formula; space group; functional; softest optical mode frequency at q = 0 (negative if unstable) [cm-1]; average ε∞; zero-frequency electronic refractive index (directional average); optical birefringence (extraordinary minus ordinary)
yttrium tantalate (YTaO4); P-4m2, no. 115; LDA; -151.7; 5.960; 2.441; -0.253